Calculated properties

Compound, Space group, Functional, Result
BeTe, "R3m, No. 160", r2SCAN meta-GGA, formation energy from the elements -0.46 eV per atom
chalcopyrite AgAlSe2, "I-42d, No. 122", HSEsol, magnetic moment 0.00 μ_B/atom